r²SCAN predicts that Ca6PdAg in I4/mmm has a density of states at the Fermi level of 0.73 per eV per atom and a Sommerfeld constant without mass enhancement of 13.76 mJ/(mol K²).

r²SCAN gives Sr2Ca3Mg2 in Cmmm a density of states at the Fermi level of 0.93 per eV per atom and a Sommerfeld constant without mass enhancement of 15.40 mJ/(mol K²).

r²SCAN gives SrYAg in I4mm a density of states at the Fermi level of 0.64 per eV per atom and a Sommerfeld constant without mass enhancement of 4.56 mJ/(mol K²).

r2SCAN+rVV10 gives BaSr2Ga2 in Cmc21 a density of states at the Fermi level of 0.55 per eV per atom and a Sommerfeld constant without mass enhancement of 6.50 mJ/(mol K²).

r²SCAN gives Ba2Ag in Pnma a density of states at the Fermi level of 0.78 per eV per atom and a Sommerfeld constant without mass enhancement of 5.49 mJ/(mol K²).

r2SCAN+rVV10 predicts that ordered Ba0.5Sr0.5RuSi in P4mm has a density of states at the Fermi level of 0.42 per eV per atom and a Sommerfeld constant without mass enhancement of 2.97 mJ/(mol K²).

r²SCAN predicts that Ba2Sr2Mg3 in R-3m has a density of states at the Fermi level of 0.82 per eV per atom and a Sommerfeld constant without mass enhancement of 13.58 mJ/(mol K²).

r²SCAN predicts that SrCa2YRh in P4/mmm has a density of states at the Fermi level of 0.53 per eV per atom and a Sommerfeld constant without mass enhancement of 6.25 mJ/(mol K²).

r2SCAN+rVV10 gives Ba2AuSi in R3m a density of states at the Fermi level of 0.46 per eV per atom and a Sommerfeld constant without mass enhancement of 4.32 mJ/(mol K²).

r²SCAN predicts that SrMg2CoH8 in P-3m1 has a density of states at the Fermi level of 0.12 per eV per atom and a Sommerfeld constant without mass enhancement of 3.4 mJ/(mol K²).

r2SCAN+rVV10 gives Ba8As5 in C2/m a density of states at the Fermi level of 0.19 per eV per atom and a Sommerfeld constant without mass enhancement of 5.9 mJ/(mol K²).

r²SCAN predicts that BaCa2Cu in P4/mmm has a density of states at the Fermi level of 0.52 per eV per atom and a Sommerfeld constant without mass enhancement of 4.92 mJ/(mol K²).

r2SCAN+rVV10 gives Ca2RuGa in R3m a density of states at the Fermi level of 0.60 per eV per atom and a Sommerfeld constant without mass enhancement of 5.68 mJ/(mol K²).

r2SCAN+rVV10 predicts that RbCe2Se6 in Immm has a density of states at the Fermi level of 0.70 per eV per atom and a Sommerfeld constant without mass enhancement of 14.94 mJ/(mol K²).

r2SCAN+rVV10 gives BaMgP in P4/nmm a density of states at the Fermi level of 0.31 per eV per atom and a Sommerfeld constant without mass enhancement of 2.22 mJ/(mol K²).

r2SCAN+rVV10 predicts that Y5Te2 in C2/c has a density of states at the Fermi level of 0.72 per eV per atom and a Sommerfeld constant without mass enhancement of 11.97 mJ/(mol K²).

r²SCAN predicts that ordered Sr1.5Ca0.5Zn in P4mm has a density of states at the Fermi level of 0.50 per eV per atom and a Sommerfeld constant without mass enhancement of 3.54 mJ/(mol K²).

r²SCAN predicts that PbMo6S8 in R-3 has a density of states at the Fermi level of 0.38 per eV per atom and a Sommerfeld constant without mass enhancement of 13.7 mJ/(mol K²). In the lab, PbMo6S8 (R-3) shows a Sommerfeld coefficient of 79 mJ/(mol K²) (Chevrel phase).

r²SCAN gives Ti8C5 in R-3m a density of states at the Fermi level of 0.51 per eV per atom and a Sommerfeld constant without mass enhancement of 15.7 mJ/(mol K²).

r2SCAN+rVV10 gives Cu2AuF8 in P-1 a density of states at the Fermi level of 0.45 per eV per atom and a Sommerfeld constant without mass enhancement of 11.8 mJ/(mol K²).

r²SCAN predicts that La3NiPd in C2/m has a density of states at the Fermi level of 0.73 per eV per atom and a Sommerfeld constant without mass enhancement of 8.60 mJ/(mol K²).

r²SCAN predicts that Y3RhSi3 in Pnma has a density of states at the Fermi level of 0.35 per eV per atom and a Sommerfeld constant without mass enhancement of 5.81 mJ/(mol K²).

r²SCAN predicts that Sr2CuAl in Amm2 has a density of states at the Fermi level of 0.47 per eV per atom and a Sommerfeld constant without mass enhancement of 4.40 mJ/(mol K²).

r²SCAN predicts that Ca2La3Sn3 in P63/mcm has a density of states at the Fermi level of 0.11 per eV per atom and a Sommerfeld constant without mass enhancement of 2.08 mJ/(mol K²).